[r2SCAN+rVV10] α-cristobalite SiO2(101) surface with 4.9 single silanols/nm², etch step (*O)3Sn(OH) + HF(g) + H2O(g) → (*O)3SnF + H2O(g) + H2O(g) (HF replacing OH, with H2O as the proton's relay; Sn in place of the reacting Si atom), in-plane cell area of 1.63 nm² (remark: the saddle covers only a later part of the step): zero-point energy difference, transition state minus isolated reactants = 0.21 eV